| compound | system | functional | remark | result |
|---|---|---|---|---|
| amorphous 1:3:6 indium-gallium-zinc oxide | Zn atom (bonded to 4 O; 3.08 Å from the defect) at an O vacancy (charge 0; the missing O was bonded to 1 Ga and 3 Zn; nearest metals Zn at 2.1 Å, Zn at 2.1 Å, Zn at 2.5 Å, Ga at 2.6 Å and Ga at 3.1 Å) | HSE06 on r²SCAN geometries | such values missed their lab check; a learned potential made the glass | ⁶⁷Zn quadrupolar coupling constant C_Q 24.2 MHz |
| amorphous In-Zn oxide (In:Zn = 1:3) | Zn atom (bonded to 4 O; 3.72 Å from the defect) at an O vacancy holding one H (charge +1; as H on metal; the missing O was bonded to 2 In and 2 Zn; nearest metals Zn at 1.8 Å, In at 2.2 Å, In at 2.4 Å, Zn at 2.6 Å and Zn at 3.0 Å) | LAK on r²SCAN geometries | such values missed their lab check; a learned potential made the glass | ⁶⁷Zn quadrupolar coupling constant C_Q -25.9 MHz |
| InGaZnO₄ in the amorphous state | Zn atom (bonded to 4 O and 1 H; to 5 O without the defect; 2.15 Å from the defect) at an O vacancy holding one H (charge +1; as H on metal; the missing O was bonded to 1 In, 2 Ga and 1 Zn; nearest metals Ga at 1.8 Å, Zn at 2.1 Å, In at 2.3 Å, Ga at 2.3 Å and Ga at 3.4 Å) | HSE06 on r²SCAN geometries | such values missed their lab check; a learned potential made the glass | ⁶⁷Zn quadrupolar coupling constant C_Q 29.7 MHz |
| amorphous Ga-Zn mixed oxide with a molar Ga-to-Zn ratio of 1:1 | Zn atom (bonded to 4 O; 3.25 Å from the defect) at interstitial H (charge -1; as H on metal; nearest metals Zn at 1.7 Å, Zn at 1.9 Å, Ga at 2.4 Å, Ga at 3.2 Å and Zn at 3.3 Å) | LAK on r²SCAN geometries | such values missed their lab check; a learned potential made the glass; usually not the lowest form at this charge | ⁶⁷Zn quadrupolar coupling constant C_Q -14.5 MHz |
| amorphous Ga-Zn mixed oxide with a molar Ga-to-Zn ratio of 1:5 | Zn atom (bonded to 4 O at 1.88 to 2.17 Å), defect-free, quenched sample 1 | HSE06 on r²SCAN geometries | such values missed their lab check; a learned potential made the glass | ⁶⁷Zn quadrupolar coupling constant C_Q 27.7 MHz |
| amorphous 1:1:4 indium-gallium-zinc oxide | Zn atom (bonded to 4 O; 3.60 Å from the defect) at an O vacancy (charge +2; the missing O was bonded to 2 Ga and 1 Zn; nearest metals Zn at 2.6 Å, Ga at 3.0 Å, Zn at 3.1 Å, Ga at 3.1 Å and In at 3.1 Å) | HSE06 on r²SCAN geometries | such values missed their lab check; a learned potential made the glass; includes a lasting rearrangement of the glass | ⁶⁷Zn quadrupolar coupling constant C_Q 13.7 MHz |
| amorphous 2:1:1 indium-gallium-zinc oxide | Zn atom (bonded to 4 O at 1.90 to 2.04 Å), defect-free, quenched sample 2 | HSE06 on r²SCAN geometries | such values missed their lab check; a learned potential made the glass | ⁶⁷Zn quadrupolar coupling constant C_Q 18.7 MHz |
| amorphous 1:3:2 indium-gallium-zinc oxide | Zn atom (bonded to 3 O; to 5 O without the defect; 2.42 Å from the defect) at interstitial H (charge -1; as H on metal; nearest metals Ga at 1.6 Å, Ga at 2.4 Å, Zn at 2.4 Å, Ga at 2.8 Å and Zn at 2.9 Å) | LAK on r²SCAN geometries | such values missed their lab check; a learned potential made the glass; usually not the lowest form at this charge; includes a lasting rearrangement of the glass; the sign means little, as η is near 1 | ⁶⁷Zn quadrupolar coupling constant C_Q 44.7 MHz |
| amorphous In-Zn oxide (In:Zn = 1:1) | Zn atom (bonded to 4 O; 2.47 Å from the defect) at interstitial H (charge +1; as a hydroxyl; nearest metals Zn at 2.3 Å, Zn at 2.5 Å, In at 2.6 Å, Zn at 2.9 Å and In at 2.9 Å) | HSE06 on r²SCAN geometries | such values missed their lab check; a learned potential made the glass | ⁶⁷Zn quadrupolar coupling constant C_Q 23.5 MHz |
| amorphous 1:2:1 indium-gallium-zinc oxide | Zn atom (bonded to 4 O; 2.75 Å from the defect) at an O vacancy (charge 0; the missing O was bonded to 3 Ga; nearest metals Ga at 1.6 Å, Ga at 1.8 Å, Ga at 2.4 Å, Zn at 2.7 Å and Ga at 3.5 Å) | HSE06 on r²SCAN geometries | such values missed their lab check; a learned potential made the glass | ⁶⁷Zn quadrupolar coupling constant C_Q 33.0 MHz |
| amorphous In-Ga-Zn oxide (In:Ga:Zn = 3:1:2) | Zn atom (bonded to 4 O; 3.59 Å from the defect) at an O vacancy holding two H (charge 0; as two H on metals; the missing O was bonded to 4 In; nearest metals In at 1.9 Å, In at 2.2 Å, In at 2.4 Å, In at 2.4 Å and Ga at 3.4 Å) | r2SCAN meta-GGA | such values missed their lab check; a learned potential made the glass | ⁶⁷Zn quadrupolar coupling constant C_Q -26.4 MHz; quadrupolar asymmetry 0.11 |
| amorphous 3:2:1 indium-gallium-zinc oxide | Zn atom (bonded to 4 O at 1.94 to 2.03 Å), defect-free, quenched sample 1 | r2SCAN meta-GGA | such values missed their lab check; a learned potential made the glass | ⁶⁷Zn quadrupolar coupling constant C_Q 17.6 MHz; quadrupolar asymmetry 0.54 |